With DFT-PBE, we obtain for B2 CoFe(110) surface (t_film = 10.0 Å) a work function Φ of 4.80 eV.

With DFT-PBEsol, we obtain for a neutral H interstitial defect (H_i) in rutile RhO2 (O-rich limit, 24-atom supercell) a defect formation enthalpy ΔH_f of -0.70 eV.

Calculations on LaPd2Sb2(100) surface [P4/nmm] (t_film = 4.7 Å) with DFT-PBE yield a mean NN distance of 2.748 angstrom, a geometric slab thickness excluding atomic radii of 3.154 angstrom and a closest atom–atom distance of 2.687 angstrom.

Calculations on a (11-20) film of LaLuO3 (about 8 Å thick (on the ordered crystal's own axes), with Y for the outermost La) with DFT-PBE yield a mean NN distance of 2.156 angstrom, a thickness between the outermost atoms of 5.862 angstrom and a first-neighbor distance from a substitutional site to the film's host atoms of 2.124 angstrom.

Calculations on a neutral O interstitial defect (O_i) in wurtzite CdSe (periodic cell with 36 atoms) with DFT-PBEsol yield a maximum atomic displacement in the host lattice of 0.908 angstrom.

With DFT (LDA), we obtain for a sheet of Ge4SSeTe2 [Pm] (1 layer) (remark: doubtful) an E_vac − E_VBM of 4.80 eV.

Calculations on face-centered cubic Co(111) surface (t_film = 16.2 Å) with PW91 yield a total magnetic moment per atom of 1.66 Bohr magnetons per atom.

Calculations on a Se atom occupying an As lattice site (Se_As) in Al2PAs [R3m] (+1.5% (0001) biaxial strain ({111} of the parent cubic lattice), 1 out of 7 replaced) with PBE+D3 yield a substitution energy E_sub of 0.35 eV.